PBEsol run on NaLiCoAlO4 (Cm) (remark: doubtful) finished: mean electronic relative permittivity = 4.945, long-wavelength refractive index (mean over directions) = 2.224